First-principles data

Task: estimate the MACE-MPA-0 (machine-learned potential) result for IrLaSb (I41md).
Answer: cell volume per atom 26 Å3/atom

Q: What does MS-B86bl give for InHf4MgN2 (P-6m2)?
A: The cell volume per atom is 17 Å3/atom.

Task: estimate the Stillinger-Weber (force field) result for Zn3Hg2S2Te3 (Imm2).
Answer: cell volume per atom 27 Å3/atom

Q: What does DFT-r2SCAN give for CdMg4SSe4 (I-4m2)?
A: The cell volume per atom is 26 Å3/atom.

Task: estimate the DFT-PBEsol result for Al3As2Sb (Imm2).
Answer: cell volume per atom 25 Å3/atom

Task: estimate the optB88-vdW result for Cd3HgO4 (Pmmm).
Answer: cell volume per atom 14 Å3/atom

Task: estimate the DFT-PBEsol result for Pt3Ru (Pmmm).
Answer: cell volume per atom 15 Å3/atom

Q: What does AM05 give for MoP2 (C2/m) (at 12 GPa)?
A: The cell volume per atom is 13 Å3/atom.